Simulation summary

Crystal; Space group; Method; Average volume per atom [Å³ per atom]
GeBiSbS4; R3m; rev-vdW-DF2; 23.9